Calculations on the initial uptake of HfCl4 after the inhibitor diethyl sulfide (100 Pa; a full layer wherever it stays) on bare ruthenium(0001) versus amorphous HfO$_{2}$, OH coverage 6.7 nm⁻² (precursor supplied at 10 Pa) with transition-state theory on optB88-vdW//r2SCAN+rVV10 (no better than guessing on published processes) (remark: r2SCAN+rVV10 missed its lab check on sticking probabilities; first steps on ideal surfaces, not a film's selectivity; one patch of a glass that a learned potential made; the limits are for a further step that takes 1 s or no time; this approach missed its lab check on selectivity; uptake on HfO2 may be too high; uptake on Ru(0001) is rough) yield a log10 uptake-rate ratio, Ru(0001) over HfO$_{2}$, at 250 °C (lower bound) of -9.3, a log10 uptake-rate ratio, Ru(0001) over HfO$_{2}$, at 350 °C (lower bound) of -10.5, an upper limit of log10 of the uptake rate on Ru(0001) over that on HfO$_{2}$ at 250 °C of 0.0 and an upper limit of log10 of the uptake rate on Ru(0001) over that on HfO$_{2}$ at 350 °C of 0.0.
Calculations on the reaction O-H* + BMe3 → O-BMe2* + CH4 (first ligand exchange) on SiO$_{2}$(101) (α-cristobalite, 4.9 single silanols/nm²) (computational cell spanning 1.63 nm^2) with r2SCAN+rVV10 yield a TS bond length of the new H-C bond of 1.39 angstrom, a TS bond length of the new B-O bond of 1.74 angstrom, a saddle-point distance R(O···H) of the bond broken in the reaction of 1.22 angstrom, a saddle-point distance R(B···C) of the bond broken in the reaction of 1.76 angstrom and a lower bound on the imaginary frequency of the transition state of 1164 cm-1.
With HSE06 hybrid DFT, we obtain for Sb_B defect in a freestanding h-BN monolayer (remark: depends on the cell's size; not checked against measurements) a formation energy of the neutral defect relative to solid Sb and α-B of 4.73 eV.
Calculations on the point defect C$_\text{O}$ in wurtzite ZnO with r2SCAN meta-GGA (remark: the spin is unsure) yield a number of unpaired electrons in the +4 charge state of 0.0, a number of unpaired electrons in the +3 charge state of 1, a number of unpaired electrons in the +1 charge state of 3, a number of unpaired electrons in the 0 charge state of 2, a number of unpaired electrons in the -1 charge state of 1 and a m$_{loc}$(C), q = +3, PAW-sphere projection of 0.24 μB.
With PBE0-D3(BJ)//ωB97X-D3(BJ), we obtain for dissociative ionization of gaseous GaClBr$_{2}$ into GaClBr + Br⁺ + 2 e⁻ by electron impact (remark: not checked against measurements) a thermochemical threshold E$_{th}$(0 K) of 15.23 eV.
With r2SCAN meta-GGA, we obtain for the fcc Cu(111) / 7 atomic planes of N-terminated rock-salt TiN(111) / hcp Ru(0001) junction (listed from the bottom up, matched at 13:9:12 surface cells, strained by up to 2.5%, each crystal's close-packed rows turned from the last one's by 14° then 30°) (remark: an idealized interface) a lower-interface interlayer spacing, Cu–TiN of 1.75 angstrom, a d$_{min}$(Cu-N) between the bottom Cu and the TiN of 1.91 angstrom and a d$_{min}$(Cu-Ti) between the bottom Cu and the TiN of 2.78 angstrom.
With r2SCAN ΔSCF on r2SCAN+rVV10 geometries, we obtain for an O atom (bonded to N) of intact adsorbed N2O on bare a-InGaZnO$_{4}$ surface (surface coverage 0.86 nm⁻²) (remark: its lab check passed, but had no case like this; one small patch, and a learned potential made the glass; less sure, as electrons probably drifted into a level that the hole pulls down) an O 1s BE (vs. E$_{vac}$ of the adsorbate-free surface, one-point calibration to experiment) of 541.56 eV, an O 1s chemical shift referenced to the substrate's own O 1s line of 5.52 eV and a core-hole screening contribution to the O 1s BE shift relative to the substrate signal of 1.47 eV.
Calculations on the gas-phase dissociative electron attachment e⁻ + SiF(NH3) → Si(NH3)⁻ (as loosely held pieces) + F with CCSD(T)//ωB97X-D3(BJ) (remark: not checked against measurements) yield a thermochemical threshold E$_{th}$(0 K) of 5.15 eV.
Calculations on randomly placed interstitial C atoms in Ti (space group P63/mmc) (6.2 per 100 lattice sites, atoms at rest, averaged over directions) with LDA + Kubo-Greenwood on PBEsol geometries (remark: not checked against measurements) yield a residual electrical resistivity of 84.4 μΩ cm and a residual resistivity per unit defect concentration of 14 μΩ cm per % of sites.
With r2SCAN+rVV10, we obtain for an M-phase (P21/c) HfO$_{2}$ (010) film with 6 layers of metal ions and vacuum on both sides (after adsorption of 2 NH$_{3}$ per 26 Å² on each of the two surfaces) (remark: not checked against measurements) a surface stress σ$_{s}$ parallel to the 5.09 Å side of the cell (+ tensile, − compressive) of -1.31 N/m, a τ$_{⊥}$ (surface stress normal to the 5.09 Å cell edge, tension positive) of 0.04 N/m and a magnitude of the surface stress f$_{xy}$ (x along the 5.09 Å cell edge) of 0.12 N/m.
With ωB97M-V//ωB97X-D3(BJ), we obtain for gaseous ZrO (name: zirconium monoxide) (remark: a ground state's spin is unsure; spin-contaminated) an adiabatic IE of 6.68 eV.
With r2SCAN-D4//ωB97X-D3(BJ), we obtain for the gas-phase dissociation SiMe(NC4H8) → SiMe + NC4H8 (ligand: pyrrolidino) (remark: not checked against measurements) a BDE at 0 K of 3.74 eV.
Calculations on BaCd$_{11}$ (space group I4$_{1}$/amd) (DFT-r2SCAN optimised crystal structure) with r2SCAN meta-GGA yield a Sharvin conductance per unit area through the (001) plane of 0.217 ×10¹⁵ S/m², a Sharvin conductance per unit area through the (100) plane of 0.259 ×10¹⁵ S/m², a Sharvin conductance per unit area through the (110) plane of 0.252 ×10¹⁵ S/m², a Sharvin conductance per unit area through the (101) plane of 0.239 ×10¹⁵ S/m² and a Sharvin conductance per unit area through the (111) plane of 0.248 ×10¹⁵ S/m².
Calculations on an O atom (neighbours Ga at 1.86 Å (which has 4 O), In at 2.13 Å (5 O), In at 2.23 Å (5 O), In at 2.31 Å (6 O); 2.62 Å from the defect) at an O vacancy (charge +2; the missing O was bonded to 1 In and 2 Ga; nearest metals Ga at 2.0 Å, In at 2.4 Å, Ga at 2.6 Å, Zn at 2.6 Å and In at 3.2 Å) in amorphous InGaZnO_x (In/Ga/Zn molar ratio 1/2/1) with r2SCAN ΔSCF (remark: not checked against measurements; a learned potential made the glass; includes a lasting rearrangement of the glass; without the cell's charged background, about 0.2 eV higher per unit of positive charge) yield a core-electron binding energy shift ΔCEBE of O 1s from the O mean in the defect-free film of 0.21 eV.
Calculations on the point defect Mn$_\text{Si}$ in diamond cubic Si (charge 0, spin 3/2, about C3v symmetry, nucleus: Si with 4 Si at 2.33 to 2.36 Å, 3.85 Å from the atom with the most spin, mean of 3 alike) with PBEsol on HSE06 geometries (remark: may be spin-contaminated) yield a spin density integrated over the atom's Voronoi cell of 0.007 electrons.
Calculations on Ge-doped In$_{2}$O$_{3}$ (Ia-3, 9.5×10²⁰ cm⁻³, 3.12% of In sites substituted) (periodic array of neutral dopants, site beside 6 O, at the undoped r2SCAN lattice, site symmetry -3) with r2SCAN meta-GGA (remark: not checked against measurements; another form is close in energy, and other methods may prefer it) yield an avg. NN bond length at the Ge atom of 1.961 angstrom, a shift of Ge away from its nominal lattice site of 0.00 angstrom, a ⟨d$_{NN}$⟩ of the replaced atom in the pure host of 2.183 angstrom, a direction-averaged linear strain of the lattice at zero stress of -0.175 %, a fractional lattice constant change divided by dopant number density of -1.83 Å3 and a theoretical bandgap shift caused solely by the dopants' lattice strain of 0.030 eV.
With ωB97M-V//ωB97X-D3(BJ), we obtain for the removal of one chlorine atom from an isolated CFClI molecule to leave CFI (remark: not checked against measurements) a BDE at 0 K of 2.72 eV.
With ωB97X-D3(BJ), we obtain for gaseous MoO2HCl⁻ (doublet, anion of: chlorohydridodioxomolybdenum) a q$_{Hirshfeld}$(Mo) of 0.54 e, a partial charge per O atom (Hirshfeld) of -0.49 e, a q$_{Hirshfeld}$(H) of -0.17 e, a q$_{Hirshfeld}$(Cl) of -0.40 e, an unpaired spin population on molybdenum from Hirshfeld analysis of 0.82 and a Hirshfeld spin on each O of 0.03.
With r2SCAN meta-GGA, we obtain for Nb2Se3 (space group P21/m) (r2SCAN structure, axes b < a < c) a v$_{F}$ (Fermi-surface average) of 2.90 ×10⁵ m/s.
Calculations on the protolytic elimination of HF from ZrF$_{4}$ + HI to form ZrF$_{3}$I in the gas phase with PBE0-D3(BJ)//ωB97X-D3(BJ) (remark: the same calculation in ωB97M-V missed its lab check on activation energies; the saddle lies below the separated products) yield a ΔH‡(298 K) relative to separated reactants on the singlet surface of 23.1 kJ mol⁻¹.
With LAK on r2SCAN geometries, we obtain for an O atom (bonded to 1 In, 1 Ga and 1 Zn at 1.88 to 2.13 Å) in amorphous In-Ga-Zn oxide (In:Ga:Zn = 1:4:1) (defect-free, quenched sample 2) (remark: such values missed their lab check; a learned potential made the glass) a C_Q (e²qQ/h) of ¹⁷O of 2.34 MHz.
Calculations on [Zn(C$_{8}$H$_{4}$O$_{4}$)(H$_{2}$O)$_{5}$] in water (octahedral, singlet, ligand bound by 1 carboxyl O; ligand, in any protonation state: phthalate) with ωB97M-V/SMD//B3LYP-D4 with 12 explicit outer waters yield a sum of IAO charges on the outer-shell water molecules of 0.03 e.
With rev-vdW-DF2//r2SCAN+rVV10, we obtain for the reaction [C4H9S]* + Hf(NMe2)4 → NMe2* + [C4H9S]Hf(NMe2)3 (Hf(NMe2)4 = tetrakis(dimethylamido)hafnium) at a full inhibitor layer of butanethiol (bound by BuSH + OH* → C4H9S* + H2O; 5.7 per nm²) on model of the native oxide film on cobalt, wurtzite CoO(0001) with bridging OH at a surface density of 5.7 nm⁻² (1.40 nm² periodic slab model) (remark: not checked against measurements; from a constrained structure, not a true saddle; this method nearly closes the oxide's gap) an E$_{TS}$ relative to the separated reactants of 7.92 eV and a reaction barrier from the adsorbed state of 8.42 eV.
With PBEsol ΔSCF on r2SCAN+rVV10 geometries, we obtain for a C atom (bonded to 2 H, C and Al, and to Mo of the surface) of intact adsorbed AlEt3 on Mo(110), with half a layer of O in threefold hollows (2×1) (coverage 0.89 per nm²) (remark: its lab check passed, but had no case like this; at best metastable, as a reacted form is lower) a C 1s core-level binding energy (CLBE, Fermi-level reference, aligned to one measured peak) of 283.36 eV.
With r2SCAN meta-GGA, we obtain for boron displaced off-center from the vanadium lattice site in VSi$_{2}$ (space group P6$_{2}$22) (remark: not checked against measurements) a ΔE$_{f}$ relative to the most stable B site (V-rich limit set by E$_{f}$ = 0 for a native defect) of 4.79 eV, a ΔE$_{f}$ relative to the most stable B site (Si-rich limit set by E$_{f}$ = 0 for a native defect) of 0.50 eV and a relative formation energy of B (most stable site = 0) at chemical potentials midway between the two limits of 2.26 eV.
Calculations on an O atom (neighbours Ga at 1.90 Å (which has 5 O), Ga at 1.91 Å (4 O), In at 2.25 Å (6 O), In at 2.43 Å (6 O); 3.97 Å from the defect) at an O vacancy (charge +2; the missing O was bonded to 1 In and 2 Ga; nearest metals Ga at 2.1 Å, In at 2.4 Å, Ga at 2.6 Å, In at 3.3 Å and In at 3.3 Å) in amorphous In-Ga-O with In:Ga = 2:1 with LAK ΔSCF on r2SCAN geometries (remark: not checked against measurements; a learned potential made the glass; without the cell's charged background, about 0.2 eV higher per unit of positive charge) yield a core-electron binding energy shift ΔCEBE of O 1s from the O mean in the defect-free film of 0.52 eV.
With rev-vdW-DF2, we obtain for CHD* on Co(0001) (chd: 1,3-cyclohexadiene) (remark: this method missed its lab check on binding energies) a harmonic Gibbs free energy of adsorption at 10 Pa and 200 °C of -0.47 eV, a harmonic Gibbs free energy of adsorption at 10 Pa and 300 °C of -0.19 eV and a harmonic Gibbs free energy of adsorption at 10 Pa and 400 °C of 0.09 eV.
Calculations on the N dopant at the O site of amorphous In-Ga-O with cation ratio In:Ga = 3:1 (charge 0, with N bonded to In at 2.16 Å, In at 2.17 Å, In at 2.21 Å, In at 2.24 Å) with r2SCAN meta-GGA (remark: a learned potential made the glass) yield a net Bader charge of that nitrogen atom of -1.25 e.
With RPBE//rev-vdW-DF2, we obtain for the reaction Ta(NH3)I2* → Ta(NH3)I* + I* on N-terminated ε-TaN(10-11) (remark: this method puts whole depositions too far uphill) a reaction energy with each species adsorbed separately of -0.21 eV.
Calculations on a (001)-oriented TiO$_{2}$/HfO$_{2}$ superlattice in the rutile structure (1 and 3 cation planes in turn, stress-free, space group Cmmm) with DD-PBE0 on r2SCAN+rVV10 geometries (remark: not checked against measurements) yield a theoretical band gap E$_{g}$ of 4.40 eV.
With rev-vdW-DF2, we obtain for N(CH$_{3}$)$_{2}$ on tetragonal MoSi$_{2}$(112) with Si termination a Bader charge on the adsorbate (net) of -0.73 e, a work function shift on adsorption at 1 adsorbate per 1.24 nm² of -0.35 eV and a largest harmonic frequency of the adsorbed species of 3005 cm-1.
With ωB97X-D3(BJ), we obtain for gaseous VCl⁻ (quartet, anion of: vanadium monochloride) an internuclear separation R(V–Cl) of 2.340 angstrom.